Calculated properties

Task: estimate the PBEsol result for Br on Si's site in diamond cubic Si [Fd-3m] (charge +2, 1 unpaired electron) (remark: from a small supercell, whose images affect the defect strongly).
Answer: on-site force constant of Br (softest direction) 1.9 eV/Å², on-site force constant of Br (intermediate direction) 1.9 eV/Å² and on-site force constant of Br (stiffest direction) 2.5 eV/Å²